First-principles data

IrGeSe, film, in (001) orientation,, about 14 Å thick (on the ordered crystal's own axes), with Te for the outermost Se by r2SCAN => WF 4.64 eV
tetragonal Pd₂AuZn₃ in No. 123, Pd_Au[0] center, 24-atom cell by r2SCAN => mean radial displacement of the defect's first coordination shell (positive outward) -0.028 Å, maximum change in position of a host atom 0.043 Å
Ni₃InAl₂, film, in (110) orientation,, about 8 Å thick (on the ordered crystal's own axes), with Ga for the outermost Al by PBEsol => DOS near EF (about ±0.2 eV) 0.525 states/eV per atom
B2 NiAl, Pd_Al center, 1 in 16 by optB86b-vdW => DOS near EF (about ±0.4 eV) 0.448 states/eV per atom
cubic Ba₂TiTaO₆ in No. 225 by LDA (remark: doubtful) => DOS near EF (about ±0.4 eV) 0.219 states/eV per atom
tetragonal LaCo₄B₄ in No. 86, (001) slab, 3.8 Å film by WC => WF 4.15 eV
triclinic ordered PbCd₃Se₂.₅Te₁.₅ in No. 1 by HSE06 => calculated width of the largest electronic gap close to EF 1.493 eV, calculated ε(lowest unoccupied) − ε(highest occupied) 1.493 eV
cubic V₆MoAl in No. 200, Mo_V[0] center, 32-atom cell, from the pure elements by r2SCAN+SOC => defect formation energy -0.12 eV